First-principles data

- Cu2TeS4, 2D sheet: GLLB-SC computed direct band gap 1.512 eV
- Ti2ZrBa3O9 [Pmm2]: DFT (PBE) average volume per atom 14 Å³/atom
- MgBaAsF [P4/nmm]: SCAN (remark: doubtful: it includes the strain energy of another functional's geometry) formation enthalpy -2.3 eV atom⁻¹
- Al4P3As [Amm2], -1.2% biaxial strain in the (001) plane: PET-OMat-S (machine-learned potential) lowest q = 0 optical phonon frequency ν_opt (minus sign if imaginary) 76.32 cm⁻¹
- Nb2TaC3 [Immm], -0.75% [001] uniaxial strain: DFT (PBEsol) computed band gap Eg 0.0 eV
- Mo3S5Te, 2D sheet, both in-plane lattice constants changed by +0.5%: DFT (PBEsol) computed direct band gap 1.639 eV
- VHfO4 [Cmmm], +2.25% [001] uniaxial strain: DFT (PBE) computed band gap Eg 0.0 eV
- W2TiCN2 [P-6m2]: DFT (PBE) DOS within ~0.2 eV of EF 0.248 states/eV per atom
- Co2CaO4 [Pmmn]: r2SCAN+rVV10 average volume per atom 11 Å³/atom
- TaLi5O5 [C2/m], -1.6% [100] uniaxial strain: DFT (PBE) (remark: doubtful) directional harmonic mean hole mass ⟨1/mh*⟩⁻¹ 1.836 m_e
- Sn3Si5 [Cmm2], +2% uniaxial strain along [100]: DFT (PBEsol) a-axis length 8.349 Å, lattice constant b 8.267 Å, c-axis lattice parameter 5.827 Å, ρ_calc 4.101 g/cm³, nearest-neighbor distance averaged over all atoms 2.477 Å, smallest first-neighbour distance of silicon 2.407 Å
- W2SSe3 [P3m1], -1% [1-100] uniaxial strain: vdW-DF-C09 (remark: doubtful) electron effective mass m* 0.48 m_e